DFT results

dissociation of adsorbed CCOH into adsorbed CCO and H on Ru(0001) by optB88-vdW//rev-vdW-DF2 (remark: the same calculation in rev-vdW-DF2 missed its lab check) => E_a from the adsorbed reactant 1.05 eV
the reaction Al(acac)(CH3)* → Al(CH3)* + acac* on Mo(110), acac: acetylacetonate by r2SCAN+rVV10//rev-vdW-DF2 (remark: the same calculation in rev-vdW-DF2 missed its lab check; DFT didn't follow the whole path) => E_a from the adsorbed reactant 0.82 eV
reaction Ir(EtCp)(cod)* → Ir(cod)* + (EtCp)* on Ir(111), cod: 1,5-cyclooctadiene by rev-vdW-DF2 (remark: this method missed its lab check; the saddle is mainly another motion than the bond's breaking) => E_a from the adsorbed reactant 0.93 eV, apparent activation barrier, referenced to the gas-phase reactant -0.40 eV
elementary step CH2CHCH2NC* → CH2CHCHNC* + H* on the Ni-terminated (100) surface of δ-Ni2Si (axes b < a < c) by r2SCAN+rVV10//rev-vdW-DF2 (remark: the same calculation in rev-vdW-DF2 missed its lab check) => E_a from the adsorbed reactant 0.89 eV
surface reaction C5* (ring) → CCCCC* on Rh(211), ring-C5: a ring of bare carbon atoms by RPBE//rev-vdW-DF2 (remark: the surface itself rearranges) => E_a from the adsorbed reactant 0.63 eV
the reaction MoO(NH3)Cl3* → MoO(NH3)Cl2* + Cl* on Mo/N-terminated β-Mo2N(001) by rev-vdW-DF2 (remark: this method missed its lab check) => E_a from the adsorbed reactant 0.54 eV
reaction Al(CH3CH(CH2)CH3)3* → Al(CH3CH(CH2)CH3)2* + CH3CH(CH2)CH3* on Al/Ni-terminated NiAl(110) precovered with 3.0 (Cp) per nm², 1.64 nm² cell by optB88-vdW//rev-vdW-DF2 (remark: the same calculation in rev-vdW-DF2 missed its lab check on clean surfaces' barriers; it may split as it lands; the barrier may be too high, as the path starts above the reactants' lowest state; the saddle has no imaginary mode on a rigid slab) => E_a from the adsorbed reactant 1.68 eV
loss of one H atom from adsorbed RhH(PF3)2 to the Al/Rh-terminated RhAl(110) surface, leaving Rh(PF3)2* and H* by RPBE//rev-vdW-DF2 => E_a from the adsorbed reactant 0.07 eV
NiSi(010) surface step SiH3(ad) → SiH2(ad) + H(ad) (Ni/Si-terminated, cell edges b < a < c) by r2SCAN+rVV10//rev-vdW-DF2 (remark: the same calculation in rev-vdW-DF2 missed its lab check; a pose with a barely broken bond is lower) => E_a from the adsorbed reactant 0.38 eV
reaction Ti(cyclo[CCHCHCHCH])* → Ti* + cyclo[CCHCHCHCH]* on Si-terminated C54-TiSi2(111) precovered with 2.2 Ti(Cp) per nm², 1.82 nm² cell by optB88-vdW//rev-vdW-DF2 (remark: the same calculation in rev-vdW-DF2 missed its lab check on clean surfaces' barriers; only an estimate, as no saddle converged) => E_a from the adsorbed reactant 2.02 eV
dissociation of adsorbed CHC into adsorbed C2 and H on Co/Si-terminated CoSi(100) at a preadsorbed Si coverage of 13.7 nm⁻², 1.17 nm² cell by optB88-vdW//rev-vdW-DF2 (remark: the same calculation in rev-vdW-DF2 missed its lab check on clean surfaces' barriers) => E_a from the adsorbed reactant 1.93 eV, coverage-induced shift of the transition-state energy from its clean-surface value, both relative to the gas phase 0.73 eV
the reaction WO(OH)* → WO2* + H* on W(110) by rev-vdW-DF2 (remark: this method missed its lab check) => E_a from the adsorbed reactant 0.68 eV